DFT results

a 4-atom Pd cluster on bare β-Si3N4(0001), lowest form found, unreacted with the surface
functional: r²SCAN+rVV10
remark: this method missed its lab check; a much lower form may have been missed; the surface is metastable, as it has a lower form
island binding energy per atom with respect to well-separated adatoms (> 0 if bound): -0.04 eV
reaction energy for cluster(N) → cluster(N−1) + isolated adatom, all adsorbed: -0.38 eV
per-atom atomisation energy of the adsorbed cluster into gas-phase atoms, leaving the clean slab: 4.30 eV
fragmentation energy into adsorbed clusters of 2 and 2 atoms: -0.32 eV